formula, symmetry, method, remark, result
Ag2Rb2SeS, #38, HSE, -, theoretical least direct gap 2.69 eV; theoretical band gap with spin-orbit coupling 2.59 eV
HoGdH2I4, #187, HSE, 4f levels left out, theoretical least direct gap 3.83 eV